Within r2SCAN, Ir4RhFe [Pmmm, orthorhombic] is found to have a mean atomic volume of 13.8 Å3/atom.
La6SiSe3S2 [C2/m, monoclinic] was studied in r2SCAN+rVV10, where its ΔHf equals -2.12 eV/atom.
Ca4NBr5 [C2/m] was studied in r2SCAN+rVV10, where its energy above the convex hull equals 37 meV/atom, its atomization energy per atom equals 4.12 eV/atom and its mass density equals 3.63 g/cc.
Within r2SCAN+rVV10, CH7F5N6O2S [P-1] is found to have a mean Bader basin volume V_Bader of C of 4.0 Å3, a mean Bader basin volume V_Bader of H of 2.9 Å3, a mean Bader basin volume V_Bader of O of 14.8 Å3, a mean Bader basin volume V_Bader of N of 12.9 Å3, a mean Bader basin volume V_Bader of S of 3.5 Å3 and a mean Bader basin volume V_Bader of F of 13.5 Å3.